Simulation summary

1. HgYbF4 in I41/amd: DFT (PBE) largest atomic moment 0.49 μB, magnetisation 0.06 T, size of the spin polarisation at Fermi level 80 %
2. AlMn4 in P21/m: DFT (r2SCAN) magnetic moment 0.00 μB/atom
3. Cs3CrO4F in I4/mcm: DFT (PBE) volume 23.2 Å³/atom
4. Ir4ThB4 in P42/n: DFT (r2SCAN) density 14.71 g/cm³, cohesive energy 7.21 eV/atom, states at Fermi level 0.30 per eV per atom